First-principles data

compound  symmetry  case  functional  remark  calculated band gap [eV]
NaBa2RuO6  -  (110) surface slab, approximately 12 Å thick  HSE06 hybrid DFT  doubtful  0.8
GaAl7Sb2As6  Pmm2, no. 25  -  GGA-PBEsol  -  0.4